DFT results

When Hf23IrN12 (space group Pmm2) (no spin) is calculated with r²SCAN, the computed energy band gap is 0.00 eV.
We ran HSE on NaIn7Nb8F48 (space group R-3) and found that its computed energy band gap is 3.75 eV.
We ran HSE on AgCuCdGeSe₄ (space group I4̄, No. 82) and found that its computed energy band gap is 0.78 eV.
When the copper technetium iodide Cu₂TcI₆ (space group R3̄, No. 148) is calculated with HSE, the computed energy band gap is 1.15 eV.